ScNi2Pt9CuZn3 (Pmmm, No. 47), (101)-oriented surface by RPBE → adsorption energy of atomic hydrogen at the GGA-RPBE level -0.53 eV, E_ads of OH (RPBE) -0.45 eV, RPBE adsorption energy of H relative to that of OH -0.07 eV